1. free-standing (100) slab of antipolar orthorhombic (Pbca) ZrO2 with 6 cation layers, indexing cell 10.1 Å × 5.3 Å × 5.1 Å, NH3 uptake of 2 per 27 Å² per side: r2SCAN+rVV10 (remark: not checked against measurements) average bond distance in metal layer 1 counting inward from the surface (mean of top and bottom) 2.155 Å, average bond distance in metal layer 2 counting inward from the surface (mean of top and bottom) 2.147 Å, average bond distance in metal layer 3 counting inward from the surface (mean of top and bottom) 2.152 Å
2. isolated HfO2(011) slab of 3 cation layers cleaved from the bulk polar orthorhombic Pmn21 phase, orientation given for a 3.4 × 5.1 × 3.8 Å bulk cell, uncapped, face labels follow the film's initial, as-cut polarization: r2SCAN+rVV10 (remark: not checked against measurements; the film left that phase as it relaxed, and what it became depends on the search) average bond length d_avg in cation layer 1 counted from the face on the positive side of the polarization 2.107 Å, average bond length d_avg in cation layer 2 counted from the face on the positive side of the polarization 2.123 Å, average bond length d_avg in cation layer 3 counted from the face on the positive side of the polarization 2.107 Å